Simulation summary

DFT (PBEsol) predicts that TiLiB (space group Cmcm) has an elastic Debye temperature of 504.1 K. r2SCAN meta-GGA gives NaLi₂H₃I₂ClBr₃ (space group P1) an elastic Debye temperature of 123.4 K. DFT (PBEsol) gives Zr2AuCd (space group P4mm) an elastic Debye temperature of 258.4 K. DFT (PBEsol) predicts that ordered Cs₀.₅Rb₁.₅Se (space group P4̄m2) has an elastic Debye temperature of 127.7 K. PBEsol+D4 predicts that MgCdAl4O8 (space group F-43m) has an elastic Debye temperature of 659.9 K. DFT (PBEsol) gives Ca₂BiSb₂ (space group Immm) an elastic Debye temperature of 195.4 K. DFT (PBEsol) gives KNaSb₂O₄ (space group C2) an elastic Debye temperature of 243.7 K. DFT (PBEsol) predicts that HgZn₃S₃Se (space group R3m) has an elastic Debye temperature of 262.7 K. DFT (PBEsol) predicts that monoclinic RuP₄ has an elastic Debye temperature of 624.1 K. In the lab, SrMoO4 (scheelite, I41/a) shows a Debye temperature of 252 K (from elastic constants). DFT (PBEsol) gives SrMoO4 (space group Cmcm) an elastic Debye temperature of 271.6 K. DFT (PBEsol) predicts that Heusler FeCo2Sn (space group Fm-3m) has an elastic Debye temperature of 342.5 K. DFT (PBEsol) predicts that ScHfNbO6 (space group P-31c) has an elastic Debye temperature of 535.8 K. DFT (PBEsol) gives Ca₂Sc₂O₅ (space group C2/m) an elastic Debye temperature of 619.2 K. HSE06 hybrid DFT gives Ba₂Sr₂P₂O (space group I4/mmm) an elastic Debye temperature of 290.9 K. r2SCAN meta-GGA predicts that NbPtGe (space group P2₁/m) has an elastic Debye temperature of 318.2 K. PET-OMAD-S (machine-learned potential) gives Ba₂Te₂Se₃S (space group Fmm2) an elastic Debye temperature of 192.3 K. HSE12s gives TiIn3 (space group I4/mmm) an elastic Debye temperature of 289.2 K. DFT (PBEsol) gives CaAg2Se2 (space group P-3m1) an elastic Debye temperature of 234.8 K. DFT (PBEsol) gives SrPbSSe (space group R3m) an elastic Debye temperature of 240.9 K. DFT (PBEsol) gives TaNb3Sn2 (space group Amm2) an elastic Debye temperature of 363.3 K. HSE06 hybrid DFT predicts that BaCuIn (space group P6̄m2) has an elastic Debye temperature of 151.4 K. DFT (PBEsol) predicts that KLaTe₂ (space group R3m) has an elastic Debye temperature of 168.2 K. PET-OMAD-S+D3(BJ) (machine-learned potential) predicts that Ga₂Al₂As₃Sb (space group C2) has an elastic Debye temperature of 316.9 K. DFT-LDA predicts that Y₂S₂Se (space group Immm) has an elastic Debye temperature of 289.9 K.